Computed values

Compound	Space group	Case	Method	Remark	Result
amorphous Si3N4 with 4.3 NH2 and 4.3 NH per nm²	-	reaction N-H* + MoO2Cl2 → N-MoO2Cl* + HCl at a full inhibitor layer of 2,2,6,6-tetramethyl-3,5-heptanedione (enol) (bound by Hthd + NH2* → C11H19O2* + NH3; 1.7 per nm²), less one molecule per cell,, 1.16 nm² cell	HSE06-D3(BJ)//r2SCAN+rVV10	not checked against measurements; its edge-sharing tetrahedra may be unusually reactive; one patch of a glass that a learned potential made; the reference layer relaxed to a lower form; the slab has a lower form	TS energy relative to separated reactants -0.27 eV; ETS − EIS, with the adsorbed state as initial state (IS) 1.06 eV; ΔE_rxn (separated reactants → adsorbed products) -0.60 eV; energy of the separated products relative to the separated reactants -0.21 eV
amorphous InGaZnO4 of low density (4.75 g/cm³)	-	O atom (bonded to 2 Ga and 1 Zn; 2.98 Å from the defect) at an O vacancy (charge 0; the missing O was bonded to 2 In and 1 Ga; nearest metals Ga at 1.4 Å, In at 1.7 Å, In at 2.3 Å, Ga at 3.3 Å and Zn at 3.8 Å)	r2SCAN meta-GGA	such values missed their lab check; a learned potential made the glass	¹⁷O NMR quadrupolar coupling parameter C_Q 5.48 MHz; asymmetry parameter of the nuclear quadrupole interaction 0.46
gas-phase dissociation IrCp(CO)(py) → Ir(CO)(py) + Cp	-	py: pyridine	B2GP-PLYP-D3(BJ)//ωB97X-D3(BJ)	not checked against measurements	bond strength (BDE, 0 K) 3.30 eV
amorphous oxide with a metal composition of In:Ga:Zn = 1:1:4	-	Zn atom (bonded to 4 O; 3.77 Å from the defect) at an O vacancy (charge +2; the missing O was bonded to 2 In, 1 Ga and 1 Zn; nearest metals In at 1.9 Å, Zn at 2.0 Å, Ga at 2.4 Å, In at 2.6 Å and Zn at 3.2 Å)	HSE06 on r2SCAN geometries	such values missed their lab check; a learned potential made the glass	⁶⁷Zn C_Q 13.3 MHz
Mg solute atom in the Σ9 (221)/[1-10] symmetric tilt GB of face-centred cubic Cu	-	one solute per 0.77 nm² of boundary area	DFT (PBEsol)	only its sign in r2SCAN was checked against measurements	Rice-Wang ΔW_sep per solute, no solute migration to a better surface site after cleavage (< 0 embrittling) -0.24 eV
the reaction Co(iPr-dad)* → Co* + iPr-dad* on Co/Si-terminated CoSi(100)	-	iPr-dad: 1,4-diisopropyl-1,4-diazabutadiene	RPBE//rev-vdW-DF2	the barrier may be too low, as DFT didn't follow the whole path; a much lower path may exist	Ea from the adsorbed reactant 1.76 eV
pristine Rh(111)	-	Cl atom (in CH3Cl2Si; bonded to Si, and to Rh of the surface; one of 2 alike) of reacted SiMeCl3 (split into CH3Cl2Si (on Rh) and Cl (on Rh)), at a coverage of 1.01/nm²	r2SCAN+rVV10	other products may be lower	d(Cl–Si) 2.17 angstrom; Cl(adsorbate)-Rh(surface) bond distance 2.53 angstrom; z − z(top heavy atom of the adsorbate-free surface) 2.6 angstrom
B1 MgO	-	vanadium-on-Mg substitution	r2SCAN meta-GGA	-	unpaired electron count at charge +3 0.0; unpaired electron count at charge +2 1; unpaired electron count at charge +1 2; unpaired electron count at charge 0 3; V local moment for q = +2 (PAW sphere) 0.97 μB; V local moment for q = +1 (PAW sphere) 1.83 μB
zinc- and titanium-codoped wurtzite GaN, with 16.7% and 16.7% of cation sites occupied, respectively	-	(0001)-oriented film at -2% biaxial strain, single Ga32Zn8Ti8N48 special quasirandom structure	DFT-LDA	the same calculation in r2SCAN+rVV10 missed its lab check	ordinary component of the high-frequency dielectric tensor, E ⊥ c 6.62; optical dielectric constant along the c-axis 6.98
Mo((CH3)3CN)(ads) on Mo5Si3(110) with outermost Si layer	-	-	optB88-vdW//rev-vdW-DF2	the same calculation in rev-vdW-DF2 missed its lab check	formation energy taking Mo(s), CH4(g), NH3(g) and H2(g) as the reference states 2.55 eV
titanium at the Σ5 (210)[001] symmetric tilt grain boundary in fcc iridium	-	Ir substitutional site, 3.7 Å off the boundary plane, 1 solute/0.83 nm²	r2SCAN meta-GGA	this method missed its lab check	solute binding energy relative to a substitutional site in bulk Ir, negative if bound 0.09 eV
Si-N cleavage reaction in silicon nitride wet etching by aqueous HF2⁻ (model cluster Si(NH2)2(OH)-N(SiH3)2)	-	3 extra explicit H2O, [etchant] = 1 M, associative pathway	ωB97M-V/C-PCM//B3LYP-D4	this method missed its lab check; probably overstates the barrier, as another protonated group would leave first; ωB97M-V's Si-N barriers are far below those from measured etch rates	free energy of activation ΔG_act (25 °C, max. rise from reactants or any prior minimum) 64.2 kJ mol⁻¹; log10 of the pseudo-first-order Eyring rate constant per bond in s⁻¹ at 25 °C and 1 mol/L etchant 1.6
hydroxylated α-Al2O3(0001) surface with 15.3 bridging OH groups per nm²	-	band of the O-H stretch of hydrogen-bonded OH bonded to two Al (2 modes per cell) at the reacting site before the step O-H* + HfCl4 → O-HfCl3* + HCl, simulation cell of 1.4 nm²	r2SCAN+rVV10	such values missed their lab check in r2SCAN+rVV10	harmonic vibrational frequency (intensity-weighted average) 3583 cm^-1; harmonic frequency of the deuterated isotopologue (D replacing H) 2608 cm^-1
the gas-phase reaction BH2(NEt2) → BH2(NHEt) + C2H4	-	-	ωB97M-V//PBE0-D3(BJ)	not checked against measurements	reaction enthalpy change, ΔH_rxn (298 K) 77.8 kJ mol⁻¹; ΔG (298 K, 1 bar) 27 kJ mol⁻¹; ΔG (500 K, 1 bar) -8 kJ mol⁻¹; ΔG (700 K, 1 bar) -42 kJ mol⁻¹
bare Ru(0001)	-	reaction Hf(MeCp)2Me(OMe) → C14H19HfO* + H* (by C-H scission; Hf(MeCp)2Me(OMe) = methoxo(methyl)bis(methylcyclopentadienyl)hafnium) at a full inhibitor layer of trimethoxy(propyl)silane (bound by Si(nPr)(OMe)3 → SiC6H15O3* + ½ H2; 1.9 per nm²), less one molecule per cell,, 1.57 nm² cell	optB88-vdW//r2SCAN+rVV10	not checked against measurements; an unconfirmed saddle; other bonds change too	TS energy relative to separated reactants -0.47 eV; ETS − EIS, with the adsorbed state as initial state (IS) 1.13 eV; shift of the transition-state energy by the inhibitor, inhibited less uninhibited surface, each at its best site 1.11 eV
gaseous GaF2(NH2)	-	name: amidodifluorogallium	ωB97M-V without VV10//ωB97X-D3(BJ)	not checked against measurements	mean static electronic polarizability volume α′ 5.12 Å³
zinc-blende Si0.5Ge0.5	-	Ga-on-Si substitution neighboring a Si vacancy defect (GaSi–VSi), ordered compound, not a random alloy, M_tot(q = -1) = 0 μB, M_tot(q = -2) = 1 μB	HSE06 + one-dimensional multiphonon theory	the same atoms are lower as another defect; the spin is unsure; the pair isn't bound at some charges; from an extrapolated curve; other routes probably dominate; such values missed their lab check badly, and real capture can be far faster	electron capture cross-section σn at 300 K via direct multiphonon emission, defect charge q = -1 before capture 1.9e-18 cm²; electron capture cross-section σn at 150 K via direct multiphonon emission, defect charge q = -1 before capture 2.6e-20 cm²; electron capture cross-section σn at 450 K via direct multiphonon emission, defect charge q = -1 before capture 1.1e-17 cm²; direct multiphonon electron capture coefficient at 300 K for the defect in charge state -1 4e-11 cm³/s; Eσ for electron capture near 300 K, initial charge state q = -1 0.13 eV
α-cristobalite SiO2(101) with 4.9 Si-H per nm²	-	surface O atom (bonded to 2 Si; 0.4 Å below the surface's top heavy atom; one of 16 alike)	PBEsol ΔSCF on r2SCAN+rVV10 geometries	its lab check passed, but had no case like this	O 1s ionization potential (IP, relative to vacuum, aligned to one experimental line) 537.78 eV; O 1s chemical shift referenced to the substrate's own O 1s line 0.07 eV
Al(CH3)F2 adsorbed on Al/Ir-terminated IrAl(110)	-	-	detailed balance with unit sticking on optB88-vdW//rev-vdW-DF2	the same calculation in rev-vdW-DF2 missed its lab check on binding energies	log₁₀ of the desorption rate coefficient in s⁻¹ at 200 °C -4.2; log₁₀ of the desorption rate coefficient in s⁻¹ at 300 °C -0.4; log₁₀ of the desorption rate coefficient in s⁻¹ at 400 °C 2.3
electron-induced cleavage of a free InH(NH3) molecule into neutral InH, the NH3⁺ fragment ion and 2 outgoing electrons	-	-	r2SCAN-D4//ωB97X-D3(BJ)	not checked against measurements	reaction threshold energy from thermochemistry at 0 K 10.35 eV
isolated Ar⁰–Y⁰ atom pair	-	lowest electronic state found, classical scattering, repulsive part of the potential, vs. center-of-mass energy	scalar-relativistic PBE0	not checked against measurements	σm at 100 eV 4.38 Å²; σm at 300 eV 2.53 Å²; σm at 1000 eV 1.22 Å²; σm at 3000 eV 0.584 Å²
indium zinc oxide (amorphous, 1 In per 3 Zn)	-	In atom (bonded to 6 O at 2.08 to 2.43 Å), defect-free quenched configuration #3	HSE06 on r2SCAN geometries	such values missed their lab check, which had only other elements; a learned potential made the glass	¹¹⁵In quadrupole coupling C_Q (eQV_zz/h) 297 MHz
Zr(OH)3-NHZr(OH)3 + HF/H3O⁺ reaction (aq, Zr–N cleavage, cluster model of oxidized Zr nitride surface)	-	via initial addition of the incoming ligand to the metal, 1 M etchant as a preformed complex, 3 added explicit waters	ωB97M-V/C-PCM//B3LYP-D4	this method missed its lab check; includes the metal's uptake of water; the metal may hold too few waters; forms with a further bridge, which can be much lower, were left out	G_rel of the reactant complex (RC) at 25 °C, with the infinitely separated reactants set to zero -223.7 kJ mol⁻¹; G_rel of the 1st TS (forming Zr–F bond, 25 °C, zero at separated reactants) -212.5 kJ mol⁻¹; relative free energy of the pre-cleavage intermediate carrying a new non-aqua ligand on the metal (25 °C, sum of isolated reactants set to zero) -275.0 kJ mol⁻¹; Gibbs free energy change from the separated reactants to the product complex at 25 °C -342.5 kJ mol⁻¹
(2×1) Si(100) with one hydrogen atom chemisorbed on each atom of the surface dimers	-	etch step (*Si)2(*SiH)SnH + HCl(g) → (*Si)2SnHCl + *SiH2 (HCl breaking the Sn-Si dimer bond; Sn in place of the reacting Si atom), in-plane cell area of 1.18 nm²	HSE06-D3(BJ)//r2SCAN+rVV10 with a ωB97M-V cluster correction	not checked against measurements	adsorption energy E_ads before reaction (negative = exothermic) -0.15 eV; product energy relative to the separated reactants -0.66 eV
gas-phase formation of Al(CH3)Cl2 and CH4 from Al(CH3)2Cl and HCl by protonolysis	-	-	r2SCAN-D4//ωB97X-D3(BJ)	-	enthalpy change from reactants to products at 298 K -161.3 kJ mol⁻¹
gas-phase protolysis NiCp2 + HI → NiCpI + CpH	-	-	ωB97X-D3(BJ)	-	d(Ni–I) of the new bond in the first product 2.40 angstrom; MBO(Ni–I) for the new bond in the first product 1.12; charge on Ni in the first product from Hirshfeld population analysis 0.20 e; interatomic distance R(H-C) of the newly created bond in the second product 1.11 angstrom; H-C Mayer BO (bond formed, product 2) 0.92
a-Ta2O5 with a surface OH coverage of 4.7 per nm²	-	reaction [C2H5O]* + Hf(NMe2)4 → NMe2* + [C2H5O]Hf(NMe2)3 (Hf(NMe2)4 = tetrakis(dimethylamido)hafnium) at a full inhibitor layer of ethanol (bound by EtOH + OH* → C2H5O* + H2O; 4.7 per nm²), 1.27 nm² supercell, gas pressure 10 Pa	transition-state theory on optB88-vdW//r2SCAN+rVV10	not checked against measurements; from a constrained structure, not a true saddle; in the adsorbed product the ligand only bridges to the surface; one patch of a glass that a learned potential made; the products lie above the transition state; the slab has a lower form; with estimated vibrations	log10(k_rev/s⁻¹) at 250 °C 4.6
the reaction Ni(acac)* → Ni* + acac* on Al/Ni-terminated NiAl(110) precovered with 12.8 Al per nm²	-	0.94 nm² cell, acac: acetylacetonate	rev-vdW-DF2	-	Ni-C bond length in the transition state (breaking bond) 2.67 angstrom; magnitude of the imaginary frequency at the transition state in the rigid-slab approximation 116 cm^-1; zero-point energy correction to the forward activation energy -0.02 eV
bixbyite In2O3	No. 206	O interstitial (O_i), ground-state configuration in each charge state	HSE06 hybrid DFT	the supercell may bias an open shell's anisotropy; not checked against measurements	defect level E(+1/0) − Ev, hydrostatic strain with ΔV/V₀ = -1.5% 1.003 eV; defect level E(+1/0) − Ev, hydrostatic strain with ΔV/V₀ = +1.5% 1.052 eV; thermodynamic transition level +1/0 above the valence band edge for -2% biaxial strain on (001), in the most stable defect orientation 0.985 eV; thermodynamic transition level +1/0 above the valence band edge for +2% biaxial strain on (001), in the most stable defect orientation 1.042 eV; thermodynamic transition level (+1/0) relative to the valence band maximum, uniaxial stress along [110] giving -1% strain, energetically preferred orientation 1.021 eV; thermodynamic transition level (+1/0) relative to the valence band maximum, uniaxial stress along [110] giving +1% strain, energetically preferred orientation 1.036 eV
bare monoclinic ZrO2(-111)	-	etch step *ZrBr + HBr(g) → *ZrBr-Br + H (on 1 O) (HBr splitting its H-Br bond; once the site has reacted with 1 HBr), 1.33 nm² cell	HSE06-D3(BJ)//r2SCAN+rVV10	not checked against measurements; other bonds change too; the product isn't quite the equation's	reaction energy relative to the separated reactants -1.26 eV
Ni	No. 225	adsorbed atomic O on the (111) surface, O adsorbed at a mid-terrace hcp site, coordinated to 3 terrace Ni atoms, on unreconstructed stepped (557) with 12.0 Å terraces and close-packed, square-microfacet A steps, one O every 7.3 Å along the step direction	r2SCAN+rVV10 on rescaled PBEsol geometries	-	O magnetic moment 0.2 μB
reaction SiH4* + Cl* → SiH3* + HCl* on the W(110) surface	-	-	r2SCAN+rVV10//rev-vdW-DF2	the same calculation in rev-vdW-DF2 missed its lab check; only an estimate, as no saddle converged	ETS − EIS, with the reactants adsorbed separately as the initial state 2.32 eV